At the PBE level, BiAlPAs [P3m1] (on the lattice of InAlPAs) (remark: without LO-TO splitting) shows a highest-frequency Γ mode without LO–TO splitting of 411 1/cm.

At the MACE-MPA-0 (machine-learned potential) level, rhombohedral Co7 Mo3 Ti3 [#160] (remark: without LO-TO splitting) shows a highest-frequency Γ mode without LO–TO splitting of 306 1/cm.